DFT results

Task: estimate the DFT-HSE06 result for NbS4 (space group C2/c, monoclinic).
Answer: calculated band gap 1.60 eV

Task: estimate the DFT-r2SCAN result for K2Zn3ScF12 (space group R-3m, rhombohedral).
Answer: Vzz(K) 0.23 ×10²¹ V/m², η of the EFG at K 0.00, modulus of the potassium nuclear quadrupole coupling e²Qq/h 0.340 MHz, position of the highest-frequency peak in the potassium NQR spectrum 0.170 MHz, Vzz(Zn) -3.77 ×10²¹ V/m² and η of the EFG at Zn 0.49